Computed values

Ge3SeTe2 (space group P3m1), (11-20) surface, 4.1 Å film by LAK → VBM depth below vacuum 4.93 eV
AgIn<sub>4</sub>AlSe<sub>8</sub> (space group P-42m, no. 111), neutral hydrogen in an interstitial position, 28-atom cell by DFT-HSE06 → theoretical widest band gap in the vicinity of the Fermi level 1.165 eV, theoretical electronic gap between occupied and empty levels 0.000 eV
TaRuCuPt<sub>3</sub> (space group R3m, no. 160) by HSE03 → theoretical band-gap energy 0.00 eV
Cs<sub>3</sub>Rb<sub>2</sub>CuSb<sub>2</sub> (space group R-3m, no. 166) by DFT-HSE06 → bulk modulus 13 GPa
BaSn<sub>2</sub>O<sub>3</sub> (space group Imma, no. 74), (001)-oriented surface, 15.4 Å film by DFT-PBEsol → electron affinity χ 3.32 eV
MoIr3Al2 (space group P4/mmm), (110) surface, 8.1 Å film by vdW-DF3-opt1 → average DOS within approximately ±0.2 eV of the Fermi level 0.724 states/eV per atom
hafnium trisulphide (space group P2<sub>1</sub>/m, no. 11), bismuth on the hafnium site, 1 in 8 by r2SCAN+rVV10 → total magnetization of the cell 1 μB, maximum site-projected spin moment 0.117 μB
Nb<sub>7</sub>Rh<sub>6</sub> (space group R-3m, no. 166) by DFT-r2SCAN → average DOS within approximately ±0.4 eV of the Fermi level 0.856 states/eV per atom
Tb<sub>2</sub>BiO<sub>2</sub> (space group I4/mmm, no. 139), (101)-oriented surface, 3.7 Å film by DFT-r2SCAN → total magnetic moment per atom 2.35 μB/atom
Ti<sub>3</sub>MoNi<sub>2</sub> (space group P4/mmm, no. 123) by DFT-PBEsol → enthalpy of formation -0.31 eV/atom
uranium diboride (space group P6/mmm, no. 191) by DFT-r2SCAN → lattice constant a 3.076 angstrom, unit cell dimension c 4.022 angstrom [observed: a = 3.133, c = 3.987 Å (AlB2 type)]
InMnF<sub>3</sub> (space group C2/m, no. 12), (100)-oriented surface, 21.6 Å film by DFT-HSE06 (remark: not the ground state; doubtful: two programs disagree under PBEsol) → theoretical band-gap energy 3.27 eV